| compound | symmetry | system | measured | method | remark | result |
|---|---|---|---|---|---|---|
| skippenite (Bi₂Se₂Te) | - | ε_biax = +4.5% in the (112̄0) plane, all other strains zero | - | HSE06+D3 | - | average nearest-neighbor distance ⟨d_NN⟩ 2.940 Å; smallest first-neighbour distance of bismuth 2.861 Å; maximum first-shell bond length around bismuth 3.260 Å |
| HfCrRuAl | F4̄3m, no. 216 | (111) biaxial strain, ε = +2.4% | - | r2SCANh | - | calculated electronic band gap 0.34 eV |
| SrAg₂SnS₃Se | P2₁, no. 4 | - | - | HSE06 hybrid DFT | doubtful: it includes the strain energy of another functional's geometry | relative energy E_rel (reference: P1 ordering) -0.712 meV atom⁻¹ |
| RuCo₂NiRh₂Al₆ | Pmm2, no. 25 | - | - | vdW-DF-C09 | doubtful: it includes the strain energy of another functional's geometry | formation energy from the elements -0.78 eV atom⁻¹ |
| RbCrTeO₆ | P312, no. 149 | - | - | mBJ | - | max. atomic spin moment m_s 0.889 μB |
| Ge₃Si₄C₃ | Cm, no. 8 | - | - | DFT (PBEsol) | - | mean density of states in a window of roughly ±0.2 eV centred on E_F 0.114 states/eV per atom |
| B₆NP₄As | P3m1, no. 156 | - | - | GW (G0W0 from HSE06) | - | calculated E_g^dir 1.467 eV |
| SrCaPb₂Te₄ | Imma, no. 74 | Imma site ordering, fraction of unlike pairs = 62% | - | DFT (PBEsol) | - | effective mass of electrons 0.14 mₑ |
| Zr₂PdNi₃Al₂ | P3m1, no. 156 | - | - | EAM (force field) | - | lowest zone-center optical phonon frequency (negative if imaginary) 82.84 1/cm |
| Co₅PtCu | I4mm, no. 107 | - | - | EAM (force field) | - | bulk modulus B_0 171 GPa |
| NbSn2S6 | C2/m | +3% uniaxial strain along [001] | - | SOGGA | - | mean density of states in a window of roughly ±0.2 eV centred on E_F 0.208 states/eV per atom |
| Ge₅Si₂ | R3m, no. 160 | 6 GPa | - | r2SCAN meta-GGA | - | a-axis lattice constant 3.875 Å; c-axis lattice parameter 66.40 Å; ρ_calc 4.838 g/cm3; average nearest-neighbor distance ⟨d_NN⟩ 2.361 Å; smallest first-neighbour distance of germanium 2.346 Å; maximum first-shell bond length around germanium 2.404 Å |
| WO3 | P4/nmm | +2.25% shear strain between [100] and [001] | unstrained WO3 (P21/c): electron mass = 0.9 m_e (298 K, approximate value) | DFT-LDA | doubtful | effective mass of electrons 0.22 mₑ |
| Cr7Al | I4/mmm | - | - | SevenNet-0 (machine-learned potential) | - | c44 15.90 GPa; VRH Poisson's ratio 0.426; longitudinal sound velocity v_l (polycrystalline) 5.517 km/s; transverse elastic wave velocity in the polycrystal 1.985 km/s; θ_D from the mean sound velocity 293.3 K |
| BaMoF₆ | R3̄, no. 148 | applied [112̄0]–[0001] shear of +3.38% | - | DFT (PBEsol) | - | calculated electronic band gap 0.00 eV |
| KCd₂InS₄ | I4̄2m, no. 121 | - | - | r2SCAN meta-GGA | doubtful: it relaxed to a cell whose proportions differ from the given one's by over 8%; without LO-TO splitting | top zone-centre optical mode 329 1/cm |
| HgMg₂ZnTe₄ | Pmm2, no. 25 | - | - | r2SCAN meta-GGA | - | calculated E_g^dir 1.405 eV |
| K₂MnGeF₆ | R3̄, no. 148 | (0001) biaxial strain, ε = +2% | - | HSE06 hybrid DFT | - | a-axis lattice constant 6.231 Å; c-axis lattice parameter 14.43 Å; ρ_calc 3.284 g/cm3; average nearest-neighbor distance ⟨d_NN⟩ 2.274 Å; smallest first-neighbour distance of fluorine 2.134 Å; maximum first-shell bond length around fluorine 2.245 Å |
| CsK2InBr4 | I4/mmm | - | - | DD-RSH-CAM | - | calculated E_g^dir 4.605 eV |
| AuInGa₄Se₈ | P4̄2m, no. 111 | - | - | HSE06 hybrid DFT | doubtful: it includes the strain energy of another functional's geometry | formation energy from the elements -0.60 eV atom⁻¹ |
| MgGa6Al | P4/mmm | at 10 GPa | - | WC | - | mean density of states in a window of roughly ±0.2 eV centred on E_F 0.344 states/eV per atom |
| Pt₃AgAu | Cm, no. 8 | R3m-ordered | - | PET-MAD-S 1.6 (machine-learned potential) | - | relative energy E_rel (reference: Cm ordering) 9.032 meV atom⁻¹ |
| PbRuO3 | Pnma | - | - | HSE06 hybrid DFT | - | mean density of states in a window of roughly ±0.4 eV centred on E_F 0.178 states/eV per atom; DOS spin polarization near E_F -93.37 %; max. atomic spin moment m_s 1.225 μB |
| SnCdSSe | P2/m, no. 10 | - | - | DFT-LDA | - | calculated electronic band gap 0.00 eV |